According to PBEsol on rescaled r²SCAN geometries, a free-standing 0.88 nm thick (111) film of Rh (Fm-3m) (4 atomic layers, 300 K, current along [10-1]) (remark: not checked against measurements) has a ballistic electrical conductance per unit transverse length of 21.7 G₀/nm, a Sharvin conductance per unit cross section GSh/A of 1.92 ×10¹⁵ S/m², a per-area ballistic conductance ratio (G/A)/(G/A)_bulk of 0.827 and a conductivity normalised by its bulk value at the same constant τ of 0.704.
According to RPBE on rescaled PBEsol geometries, a free-standing 1.21 nm thick (100) film of Co (Fm-3m) (7 atomic layers, 300 K, current along [001]) (remark: not checked against measurements) has a width-normalized ballistic conductance at ΔEF = -0.2 eV of 22.3 G₀/nm, a width-normalized ballistic conductance at ΔEF = -0.1 eV of 22.3 G₀/nm, a width-normalized ballistic conductance at ΔEF = +0.1 eV of 22.2 G₀/nm and a width-normalized ballistic conductance at ΔEF = +0.2 eV of 22.7 G₀/nm.
At the PBEsol on rescaled r²SCAN geometries level, a freestanding 1.24-nm-thick (111)-oriented thin film of Cu (Fm-3m) (slab of 6 atomic layers, ordered N adlayer (9 atoms/nm²) on the top surface, 300 K, transport along [1-21]) (remark: not checked against measurements) shows a ballistic electrical conductance per unit transverse length of 14.0 G₀/nm, a Sharvin conductance per unit cross section GSh/A of 0.880 ×10¹⁵ S/m², a per-area ballistic conductance ratio (G/A)/(G/A)_bulk of 0.774, a conductivity normalised by its bulk value at the same constant τ of 0.487 and a ballistic conductance normalised by that of the bare film for the same transport direction of 0.774.
According to r2SCAN, a freestanding 0.74-nm-thick (111)-oriented thin film of NiAl (Pm-3m) (9 atomic layers, Al-terminated on both sides, ordered F adlayer of 7.1 atoms/nm² on the top surface, T = 300 K, transport along [10-1]) (remark: not checked against measurements) has a ballistic electrical conductance per unit transverse length of 8.40 G₀/nm, a Sharvin conductance per unit cross section GSh/A of 0.875 ×10¹⁵ S/m², a per-area ballistic conductance ratio (G/A)/(G/A)_bulk of 0.851, a conductivity normalised by its bulk value at the same constant τ of 0.791 and a ballistic conductance normalised by that of the bare film for the same transport direction of 0.911.
According to PBEsol on rescaled r²SCAN geometries, a free-standing 0.84 nm thick (10-10) film of MoP (P-6m2) (6 atomic layers, unlike faces with the top one P-terminated, with 9.7 F atoms/nm² adsorbed in an ordered layer on the top face, 300 K, current along [1-210]) (remark: not checked against measurements) has a width-normalized ballistic conductance at ΔEF = -0.2 eV of 6.82 G₀/nm, a width-normalized ballistic conductance at ΔEF = -0.1 eV of 7.04 G₀/nm, a width-normalized ballistic conductance at ΔEF = +0.1 eV of 7.99 G₀/nm and a width-normalized ballistic conductance at ΔEF = +0.2 eV of 7.04 G₀/nm.
According to PBEsol on rescaled r²SCAN geometries, a freestanding 0.84-nm-thick (110)-oriented thin film of RuAl (Pm-3m) (d = 4 ML, current parallel to [1-10], T = 300 K) (remark: not checked against measurements; functionals differ widely on its moments) has a width-normalized ballistic conductance at ΔEF = -0.2 eV of 10.3 G₀/nm, a width-normalized ballistic conductance at ΔEF = -0.1 eV of 9.63 G₀/nm, a width-normalized ballistic conductance at ΔEF = +0.1 eV of 8.68 G₀/nm and a width-normalized ballistic conductance at ΔEF = +0.2 eV of 7.72 G₀/nm.
According to PBEsol + non-self-consistent spin-orbit coupling on rescaled r²SCAN geometries, a freestanding 1.37-nm-thick (100)-oriented thin film of ZrN (Fm-3m) (d = 6 ML, current parallel to [011], T = 300 K) (remark: not checked against measurements) has a ballistic electrical conductance per unit transverse length of 16.4 G₀/nm, a Sharvin conductance per unit cross section GSh/A of 0.933 ×10¹⁵ S/m², a per-area ballistic conductance ratio (G/A)/(G/A)_bulk of 0.819 and a conductivity normalised by its bulk value at the same constant τ of 0.761.
At the PBEsol on rescaled r²SCAN geometries level, a free-standing 0.63 nm thick (110) film of RhAl (Pm-3m) (3 atomic layers, with 8 F atoms/nm² adsorbed in an ordered layer on the top face, 300 K, current along [1-10]) (remark: not checked against measurements) shows a width-normalized ballistic conductance at ΔEF = -0.2 eV of 3.56 G₀/nm, a width-normalized ballistic conductance at ΔEF = -0.1 eV of 3.06 G₀/nm, a width-normalized ballistic conductance at ΔEF = +0.1 eV of 3.00 G₀/nm and a width-normalized ballistic conductance at ΔEF = +0.2 eV of 2.80 G₀/nm.
At the RPBE on rescaled r²SCAN geometries level, a freestanding 1.24-nm-thick (100)-oriented thin film of CoSi2 (Fm-3m) (9 atomic layers, Si-terminated on both sides, ordered H adlayer of 7.1 atoms/nm² on the top surface, T = 300 K, transport along [011]) (remark: not checked against measurements) shows a ballistic electrical conductance per unit transverse length of 12.9 G₀/nm, a Sharvin conductance per unit cross section GSh/A of 0.799 ×10¹⁵ S/m², a per-area ballistic conductance ratio (G/A)/(G/A)_bulk of 1.02, a conductivity normalised by its bulk value at the same constant τ of 0.827 and a ballistic conductance normalised by that of the bare film for the same transport direction of 0.937.
At the PBEsol on rescaled r²SCAN geometries level, a free-standing 4.04 nm thick (100) film of Ir (Fm-3m) (21 atomic layers, 300 K, current along [011]) (remark: not checked against measurements; a lower magnetic state may have been missed) shows a width-normalized ballistic conductance at ΔEF = -0.2 eV of 86.2 G₀/nm, a width-normalized ballistic conductance at ΔEF = -0.1 eV of 87.3 G₀/nm, a width-normalized ballistic conductance at ΔEF = +0.1 eV of 90.8 G₀/nm and a width-normalized ballistic conductance at ΔEF = +0.2 eV of 91.5 G₀/nm.
At the PBEsol on rescaled r²SCAN geometries level, a freestanding 0.62-nm-thick (111)-oriented thin film of NiSi2 (Fm-3m) (6-atomic-layer slab, both surfaces Si-terminated, unrelaxed spacing of 0.78 Å to the subsurface Ni layer, ordered N adlayer (8 atoms/nm²) on the top surface, T = 300 K, transport along [10-1]) (remark: not checked against measurements) shows a width-normalized ballistic conductance at ΔEF = -0.2 eV of 4.17 G₀/nm, a width-normalized ballistic conductance at ΔEF = -0.1 eV of 3.72 G₀/nm, a width-normalized ballistic conductance at ΔEF = +0.1 eV of 3.29 G₀/nm and a width-normalized ballistic conductance at ΔEF = +0.2 eV of 3.18 G₀/nm.
According to RPBE on rescaled r²SCAN geometries, a free-standing 1.1 nm thick (100) film of CoSi (P213) (20 atomic layers, both faces Co/Si-terminated and cut 0.87 Å above the next Co/Si layer, 300 K, current along the less conductive in-plane <100> axis) (remark: not checked against measurements; functionals differ widely on its moments) has a width-normalized ballistic conductance at ΔEF = -0.2 eV of 3.84 G₀/nm, a width-normalized ballistic conductance at ΔEF = -0.1 eV of 3.85 G₀/nm, a width-normalized ballistic conductance at ΔEF = +0.1 eV of 4.33 G₀/nm and a width-normalized ballistic conductance at ΔEF = +0.2 eV of 3.72 G₀/nm.